{"compound": "reaction Ti(CH3)2Cp2* + H* → Ti(CH3)Cp2* + CH4* on Si-terminated TiSi(210) (axes b < c < a)", "method": "rev-vdW-DF2", "remark": "this method missed its lab check", "activation barrier from the separately adsorbed reactants [eV]": 0.98}
{"compound": "the reaction N2H4* + Cl* → NH2NH* + HCl* on Ir(111) precovered with 7.8 Cl per nm²", "system": "1.03 nm² cell", "method": "RPBE//rev-vdW-DF2", "remark": "the layer rearranges into a higher form than its reference, and a lower one may exist; the barrier may be too high, as the path starts above the reactants' lowest state; the search may have missed a lower arrangement of the layer", "activation barrier from the separately adsorbed reactants [eV]": 0.73}
{"compound": "reaction Rh(C2H4)2(acac)* + O* → Rh(CH3C(O)CHC(CH2)O)(C2H4)2* + OH* on Rh(111) precovered with 7.6 O per nm²", "system": "1.57 nm² cell, acac: acetylacetonate", "method": "RPBE//rev-vdW-DF2", "remark": "the layer has a lower arrangement that the search missed; the layer rearranges into a higher form than its reference, and a lower one may exist; the search may have missed a lower arrangement of the layer", "activation barrier from the separately adsorbed reactants [eV]": 2.43}
{"compound": "*Al(CH₃)₂Cl + *NiCl₂ → *Al(CH₃)₂Cl₂ + *NiCl on Al-terminated Ni₂Al₃(101̄1)", "method": "rev-vdW-DF2", "remark": "this method missed its lab check; a lower path, on which other bonds change too, may exist", "activation barrier from the separately adsorbed reactants [eV]": 0.85}
{"compound": "the reaction Pt(acac)* + O* → Pt(CH3C(O)CHC(CH2)O)* + OH* on Pt(111)", "system": "acac: acetylacetonate", "method": "RPBE//rev-vdW-DF2", "remark": "the barrier may be too low, as DFT didn't follow the whole path", "activation barrier from the separately adsorbed reactants [eV]": 1.73}
{"compound": "Si₂H₆* + Cl* → SiH₃SiH₂* + HCl* on Co/Si-terminated CoSi(100) with 8.5 Cl/nm² precoverage", "system": "1.17 nm² cell", "method": "optB88-vdW//rev-vdW-DF2", "remark": "the same calculation in rev-vdW-DF2 missed its lab check on clean surfaces' barriers; the surface itself rearranges; it may split as it lands; the layer rearranges into a higher form than its reference, and a lower one may exist", "activation barrier from the separately adsorbed reactants [eV]": 2.01}
{"compound": "the reaction RuOF4* + Zn* → RuOF3* + ZnF* on Ru(0001) precovered with 15.7 Zn per nm²", "system": "1.02 nm² cell", "method": "optB88-vdW//rev-vdW-DF2", "remark": "the same calculation in rev-vdW-DF2 missed its lab check on clean surfaces' barriers; an adsorbed state may be short-lived; the path may rise further; the barrier may be too low, as DFT didn't follow the whole path; a lower minimum lies just before the saddle; only an estimate, as no saddle converged; the top lies below the separated reactants or products", "activation barrier from the separately adsorbed reactants [eV]": -0.18}
{"compound": "Al(CH₃)₂* + CuCl* → Al(CH₃)₂Cl* + Cu* step on the (001) facet of the η2 phase of CuAl with Al/Cu termination, Miller indices referred to axes b < c < a", "method": "RPBE//rev-vdW-DF2", "activation barrier from the separately adsorbed reactants [eV]": 0.28}
{"compound": "elementary reaction Al(C₂H₅)₃F(ads) + ZrF₃(ads) → Al(C₂H₅)₂F(ads) + Zr(C₂H₅)F₃(ads) on the Al-terminated (110) surface of ZrAl₃ (D0_23)", "method": "optB88-vdW//rev-vdW-DF2", "remark": "the same calculation in rev-vdW-DF2 missed its lab check; the path's real top is probably higher; only an estimate, as no saddle converged", "activation barrier from the separately adsorbed reactants [eV]": 0.14}
{"compound": "*Hf(NH)I₃ + *H → *Hf(NH)I₂ + *HI on the mixed Hf/N-terminated HfN(100) surface", "method": "optB88-vdW//rev-vdW-DF2", "remark": "the same calculation in rev-vdW-DF2 missed its lab check; freeing the products takes more than this barrier; a reactant or product has no intact minimum", "activation barrier from the separately adsorbed reactants [eV]": 3.02}
{"compound": "the reaction HfI4* + Si* → HfI3* + SiI* on Si-terminated HfSi(210) (axes b < c < a)", "method": "rev-vdW-DF2", "remark": "this method missed its lab check", "activation barrier from the separately adsorbed reactants [eV]": 0.48}